DFT results

[r2SCAN] HgZnSn2P4 (space group I-4), (001) surface: surface energy per unit area = 0.71 J/m²
[r2SCAN] Fe₃Pt (space group P6₃/mmc): total magnetic moment per atom = 2.36 Bohr magnetons per atom; vs experimental value: Fe3Pt (Cu3Au (L1_2) type, ordered, Pm-3m): saturation moment per atom 2.2 μB (extrapolated to 0 K, magnetization)